{"compound": "RbPtO6Cl", "space_group": "P312", "method": "DFT-PBEsol", "remark": "without LO-TO splitting", "highest zone-center phonon frequency [cm⁻¹]": 727}
{"compound": "SrIn4AgPd2", "space_group": "Immm", "method": "DFT-PBEsol", "bulk modulus [GPa]": 73}
{"compound": "ordered In0.25Ga0.5Al0.25Sb", "space_group": "Amm2", "method": "PBEsol+D3(BJ)", "calculated band gap [eV]": 0.00}
{"compound": "CsRbCa2AsSb", "space_group": "P4mm", "method": "MGGAC", "remark": "doubtful", "hole mass (harmonic mean over directions) [m_e]": 3.470}